Computed values

| compound | symmetry | case | functional | remark | result |
|---|---|---|---|---|---|
| zinc-blende SnGe | - | (110) face, H-terminated 4.3 Å slab | GGA-PBE | - | E<sub>vac</sub> − E<sub>CBM</sub> 3.5 eV |
| trigonal SnSi<sub>5</sub>C<sub>6</sub> | P3m1 | neutral Si vacancy (site 5 of 5), vs. pure elements, 36 atoms/cell | GGA-PBEsol | doubtful: it includes the strain energy of another functional's geometry | formation energy 7.4 eV |
| rhombohedral InGaSe<sub>3</sub> | R3m | - | PBE+D4 | - | ΔH<sub>f</sub> -0.5 eV/atom |
| trigonal Na<sub>3</sub>TaSb<sub>2</sub>O<sub>9</sub> | P-3m1 | - | SevenNet-l3i5 (machine-learned potential) | - | ΔH<sub>f</sub> -1.9 eV/atom |
| In2SeS | P63mc | sheet, 1 layer | optB88-vdW | - | theoretical E<sub>g</sub> 1.6 eV |
| rhombohedral GaAl<sub>4</sub>P<sub>2</sub>Sb<sub>3</sub> | R3m | - | PBE+D3 | - | directional harmonic mean hole mass ⟨1/m<sub>h</sub>*⟩⁻¹ 0.195 m0 |
| hexagonal Zr<sub>5</sub>AgSb<sub>3</sub> | P6<sub>3</sub>/mcm | Hf atom occupying a Zr lattice site (14-fold site), 5% Hf-doped | GGA-PBE | - | density of states within about 0.4 eV of the Fermi energy 0.654 states/eV per atom |
| B2 CoFe | - | (110) face, 6.0 Å thick film | GGA-PBE | - | density of states within about 0.2 eV of the Fermi energy 0.752 states/eV per atom; spin polarisation of the electronic states near the Fermi level -58.74 %; largest local spin magnetic moment μ<sub>spin</sub> 2.872 μ_B |
| trigonal Zn<sub>3</sub>SSe<sub>2</sub> | P3m1 | (11-20) face, 8.0 Å thick film | GGA-PBE | - | average nearest-neighbor distance 2.367 Å; slab thickness between the outermost nuclei 6.503 Å; separation of the closest pair of atoms 2.283 Å |
| rhombohedral MgScGaO<sub>4</sub> | R3m | (11-20) face, 4.9 Å thick film | GGA-PBEsol | - | VBM depth below vacuum 5.6 eV |
| rhombohedral Al<sub>2</sub>CS | R3m | (11-20) face, 5.1 Å thick film | GGA-PBEsol | - | surface energy σ 1.0 J m⁻² |
| W | - | (110) face, 4.5 Å thick film | GGA-PBEsol | - | average nearest-neighbor distance 2.589 Å; slab thickness between the outermost nuclei 2.053 Å; separation of the closest pair of atoms 2.589 Å |